Calculated properties

formula	system	method	C-Si bond length (3 nearest Si atoms) [Å]	radial force constant kr between C and each of its 3 nearest Si neighbours [eV/Å²]	C–Si distance (4th nearest Si atom) [Å]	k_stretch(C–Si) for the 4th nearest Si [eV/Å²]
4H-silicon carbide	4H, hexagonal C site	HSE06 hybrid DFT	1.88	10.8	1.89	10.1